Computed values

We ran ωB97M-V/SMD//B3LYP-D4 with no outer waters on the aqueous conversion of [Zr(C7H4O3)(H2O)6]²⁺ (square antiprismatic, singlet, ligand bound by 1 carboxyl O and 1 phenolic O) to [Zr(C7H5O3)(OH)(H2O)5]²⁺ (dodecahedral, singlet, ligand bound by 2 carboxyl O, protonated at phenolic O) (balanced by liquid water; ligand, in any protonation state: salicylate) (remark: not checked against measurements) and found that its standard Gibbs free energy change at 25 °C is 7.1 kJ mol⁻¹. We ran r²SCAN-D4/SMD//B3LYP-D4 with no outer waters on the aqueous conversion of [Bi(CH3N5)2(OH)2(H2O)]⁺ (roughly square pyramidal, singlet, ligand bound by 2 ring N, protonated at ring N ×2) to [Bi(CH2N5)(CH3N5)(OH)(H2O)3]⁺ (octahedral, singlet, ligand bound by 2 ring N, protonated at ring N) (balanced by liquid water; ligand, in any protonation state: 5-aminotetrazolate) (remark: not checked against measurements) and found that its standard Gibbs free energy change at 25 °C is 11.0 kJ mol⁻¹. When the aqueous conversion of [Ru(HO2)3(H2O)3]⁺ (distorted octahedral, singlet, ligand bound by 3 O, protonated at O ×3) to [Ru(HO2)3(H2O)2]⁺ (trigonal bipyramidal, singlet, ligand bound by 3 O, protonated at O ×3) (balanced by liquid water; ligand, in any protonation state: peroxide) is calculated with PBE0-D3(BJ)/SMD//B3LYP-D4 with no outer waters (remark: not checked against measurements; a structure keeps a stray imaginary mode), the standard Gibbs free energy change at 25 °C is -7.6 kJ mol⁻¹. When the aqueous conversion of [Sn(SO4)2]²⁻ (distorted pyramidal, with the ion at the apex, singlet, ligand bound by 4 sulfuryl O) to [Sn(SO4)2(H2O)2]²⁻ (seesaw, singlet, ligand bound by 2 sulfuryl O) (balanced by liquid water; ligand, in any protonation state: sulfate) is calculated with ωB97M-V/SMD//B3LYP-D4 with no outer waters (remark: not checked against measurements), the standard Gibbs free energy change at 25 °C is 1.1 kJ mol⁻¹. We ran ωB97M-V/SMD//B3LYP-D4 with no outer waters on the aqueous conversion of [Cd(C4H4O6)(OH)(H2O)2]⁻ (distorted octahedral, singlet, ligand bound by 2 alcohol OH and 1 carboxyl O, protonated at coordinated alcohol O ×2) to [Cd(C4H4O6)(OH)(H2O)]⁻ (tetrahedral, singlet, ligand bound by 1 alcohol OH and 1 carboxyl O, protonated at alcohol O and coordinated alcohol O) (balanced by liquid water; ligand, in any protonation state: L-tartrate) (remark: not checked against measurements) and found that its standard Gibbs free energy change at 25 °C is 10.1 kJ mol⁻¹. When the aqueous conversion of [Ge(C6H4O2)(H2O)] (trigonal pyramidal, singlet, ligand bound by 2 phenolic O) to [Ge(C6H4O2)(H2O)2] (seesaw, singlet, ligand bound by 2 phenolic O) (balanced by liquid water; ligand, in any protonation state: catecholate) is calculated with PBE0-D3(BJ)/SMD//B3LYP-D4 with no outer waters (remark: not checked against measurements), the standard Gibbs free energy change at 25 °C is 11.2 kJ mol⁻¹. We ran LC-ωPBE-D3(BJ)/SMD//B3LYP-D4 with no outer waters on the aqueous conversion of [Ce(C3H2O4)(OH)(H2O)4]⁺ (distorted pentagonal bipyramidal, singlet, ligand bound by 2 carboxyl O) to [Ce(C3H3O4)(OH)2(H2O)5]⁺ (dodecahedral, singlet, ligand bound by 1 carboxyl O, protonated at carboxyl O) (balanced by liquid water; ligand, in any protonation state: malonate) (remark: not checked against measurements) and found that its standard Gibbs free energy change at 25 °C is 32.9 kJ mol⁻¹. We ran r²SCAN-D4/SMD//B3LYP-D4 with no outer waters on the aqueous conversion of [Sn(H3SiO4)(OH)(H2O)2] (seesaw, singlet, ligand bound by 1 O, protonated at O ×3) to [Sn(H4SiO4)(OH)2(H2O)] (seesaw, singlet, ligand bound by 1 OH, protonated at O ×3 and coordinated O) (balanced by liquid water; ligand, in any protonation state: silicate) (remark: not checked against measurements) and found that its standard Gibbs free energy change at 25 °C is 14.4 kJ mol⁻¹. We ran r²SCAN-D4/SMD//B3LYP-D4 with no outer waters on the aqueous conversion of [NiF4(H2O)2]⁻ (octahedral, doublet) to [NiF4(H2O)]⁻ (square pyramidal, doublet) (balanced with H2O(l)) (remark: not checked against measurements) and found that its standard Gibbs free energy change at 25 °C is 17.2 kJ mol⁻¹. We ran ωB97M-V/SMD//B3LYP-D4 with 12 explicit outer waters and a learned potential's vibrations on the aqueous conversion of [Bi(NH3)3(H2O)5]³⁺ (dodecahedral, singlet) to [Bi(NH3)3(H2O)3]³⁺ (octahedral, singlet) (balanced with H2O(l)) (remark: not checked against measurements; unsure by about 10 kJ/mol) and found that its standard Gibbs free energy change at 25 °C is 7.0 kJ mol⁻¹. We ran PBE0-D3(BJ)/SMD//B3LYP-D4 with no outer waters on the aqueous conversion of [Fe(CN)2(H2O)4]⁺ (octahedral, doublet, ligand bound by 2 C) to [Fe(CN)2(H2O)4]⁺ (octahedral, sextet, ligand bound by 2 C) (ligand, in any protonation state: cyanide) (remark: not checked against measurements) and found that its standard Gibbs free energy change at 25 °C is -32.0 kJ mol⁻¹. We ran LC-ωPBE-D3(BJ)/SMD//B3LYP-D4 with no outer waters on the aqueous conversion of [Co(C6H8N3O2)(H2O)3]⁺ (octahedral, quartet, ligand bound by 1 amine N, 1 carboxyl O and 1 ring N, protonated at ring N) to [Co(C6H8N3O2)(H2O)4]⁺ (octahedral, quartet, ligand bound by 1 amine N and 1 ring N, protonated at ring N) (balanced by liquid water; ligand, in any protonation state: L-histidinate) (remark: not checked against measurements) and found that its standard Gibbs free energy change at 25 °C is 24.7 kJ mol⁻¹. We ran PBE0-D3(BJ)/SMD//B3LYP-D4 with no outer waters on the aqueous conversion of [Zn(C6H15NO3)(H2O)2]²⁺ (distorted octahedral, singlet, ligand bound by 3 alcohol OH and 1 amine N, protonated at coordinated alcohol O ×3) to [Zn(C6H15NO3)(H2O)3]²⁺ (octahedral, singlet, ligand bound by 2 alcohol OH and 1 amine N, protonated at alcohol O and coordinated alcohol O ×2) (balanced by liquid water; ligand, in any protonation state: triethanolamine) (remark: not checked against measurements) and found that its standard Gibbs free energy change at 25 °C is 7.6 kJ mol⁻¹. We ran LC-ωPBE-D3(BJ)/SMD//B3LYP-D4 with no outer waters on the aqueous conversion of [Hf(C9H6NO)(OH)5]²⁻ (pentagonal bipyramidal, singlet, ligand bound by 1 phenolic O and 1 ring N) to [Hf(C9H6NO)(OH)5]²⁻ (octahedral, singlet, ligand bound by 1 phenolic O) (ligand, in any protonation state: 8-hydroxyquinolinate) (remark: not checked against measurements) and found that its standard Gibbs free energy change at 25 °C is -4.7 kJ mol⁻¹. When the aqueous conversion of [Hf(C4H4O4)(OH)2(H2O)2] (octahedral, singlet, ligand bound by 2 carboxyl O) to [Hf(C4H4O4)(OH)2(H2O)3] (pentagonal bipyramidal, singlet, ligand bound by 2 carboxyl O) (balanced by liquid water; ligand, in any protonation state: succinate) is calculated with r²SCAN-D4/SMD//B3LYP-D4 with no outer waters (remark: not checked against measurements), the standard Gibbs free energy change at 25 °C is 17.5 kJ mol⁻¹. We ran ωB97M-V/SMD//B3LYP-D4 with 12 explicit outer waters and a learned potential's vibrations on the aqueous conversion of [Hf(C6H4O2)2(OH)(H2O)2]⁻ (pentagonal bipyramidal, singlet, ligand bound by 4 phenolic O) to [Hf(C6H4O2)(C6H5O2)(OH)2(H2O)]⁻ (octahedral, singlet, ligand bound by 3 phenolic O, protonated at phenolic O) (balanced by liquid water; ligand, in any protonation state: catecholate) (remark: not checked against measurements; unsure by about 10 kJ/mol) and found that its standard Gibbs free energy change at 25 °C is 36.0 kJ mol⁻¹. We ran PBE0-D3(BJ)/SMD//B3LYP-D4 with no outer waters on the aqueous conversion of [Hf(C2H4NO2)(OH)2(H2O)3]⁺ (pentagonal bipyramidal, singlet, ligand bound by 1 amine N and 1 carboxyl O) to [Hf(C2H5NO2)(OH)3(H2O)]⁺ (octahedral, singlet, ligand bound by 2 carboxyl O, protonated at amine N) (balanced by liquid water; ligand, in any protonation state: glycinate) (remark: not checked against measurements) and found that its standard Gibbs free energy change at 25 °C is 1.0 kJ mol⁻¹. We ran ωB97M-V/SMD//B3LYP-D4 with no outer waters on the aqueous conversion of [Ga(NO3)3(H2O)3] (octahedral, singlet, ligand bound by 3 O) to [Ga(NO3)3(H2O)2] (octahedral, singlet, ligand bound by 4 O) (balanced by liquid water; ligand, in any protonation state: nitrate) (remark: not checked against measurements) and found that its standard Gibbs free energy change at 25 °C is 5.1 kJ mol⁻¹. When the aqueous conversion of [WO(C2HO4)(C2O4)2(H2O)]⁻ (pentagonal bipyramidal, singlet, ligand bound by 5 carboxyl O, protonated at carboxyl O) to [WO2(C2HO4)(C2H2O4)(C2O4)]⁻ (octahedral, singlet, ligand bound by 4 carboxyl O, protonated at carboxyl O ×3) (balanced by liquid water; ligand, in any protonation state: oxalate) is calculated with PBE0-D3(BJ)/SMD//B3LYP-D4 with no outer waters (remark: not checked against measurements), the standard Gibbs free energy change at 25 °C is -9.3 kJ mol⁻¹. When the aqueous conversion of [Bi(NH2OH)(OH)(H2O)6]²⁺ (distorted dodecahedral, singlet, ligand bound by 1 amine N, protonated at O on N) to [Bi(NH2OH)(OH)(H2O)4]²⁺ (octahedral, singlet, ligand bound by 1 O on N, protonated at amine N) (balanced by liquid water; ligand, in any protonation state: hydroxylamine) is calculated with ωB97M-V/SMD//B3LYP-D4 with no outer waters (remark: not checked against measurements), the standard Gibbs free energy change at 25 °C is -20.3 kJ mol⁻¹. When the aqueous conversion of [Zr(C2H4NO2)(C2H5NO2)(OH)(H2O)3]²⁺ (pentagonal bipyramidal, singlet, ligand bound by 1 amine N and 2 carboxyl O, protonated at amine N) to [Zr(C2H5NO2)2(OH)2(H2O)3]²⁺ (pentagonal bipyramidal, singlet, ligand bound by 2 carboxyl O, protonated at amine N ×2) (balanced by liquid water; ligand, in any protonation state: glycinate) is calculated with r²SCAN-D4/SMD//B3LYP-D4 with no outer waters (remark: not checked against measurements), the standard Gibbs free energy change at 25 °C is 21.0 kJ mol⁻¹. We ran ωB97M-V/SMD//B3LYP-D4 with no outer waters on the aqueous conversion of [Ta(C6H6NO6)(OH)2(H2O)] (pentagonal bipyramidal, singlet, ligand bound by 1 amine N and 3 carboxyl O) to [Ta(C6H6NO6)(OH)2(H2O)2] (dodecahedral, singlet, ligand bound by 1 amine N and 3 carboxyl O) (balanced by liquid water; ligand, in any protonation state: nitrilotriacetate) (remark: not checked against measurements) and found that its standard Gibbs free energy change at 25 °C is 20.2 kJ mol⁻¹. We ran ωB97M-V/SMD//B3LYP-D4 with no outer waters on the aqueous conversion of [WO(C6H4O2)(C6H5O2)2] (distorted octahedral, singlet, ligand bound by 4 phenolic O and 1 phenolic OH, protonated at coordinated phenolic O and phenolic O) to [WO(C6H5O2)3(OH)] (octahedral, singlet, ligand bound by 3 phenolic O and 1 phenolic OH, protonated at coordinated phenolic O and phenolic O ×2) (balanced by liquid water; ligand, in any protonation state: catecholate) (remark: not checked against measurements) and found that its standard Gibbs free energy change at 25 °C is 19.2 kJ mol⁻¹. When the aqueous conversion of [Mn(SO4)(H2O)5]⁺ (octahedral, quintet, ligand bound by 1 sulfuryl O) to [Mn(SO4)(H2O)4]⁺ (octahedral, quintet, ligand bound by 2 sulfuryl O) (balanced by liquid water; ligand, in any protonation state: sulfate) is calculated with ωB97M-V/SMD//B3LYP-D4 with no outer waters (remark: not checked against measurements), the standard Gibbs free energy change at 25 °C is -4.1 kJ mol⁻¹.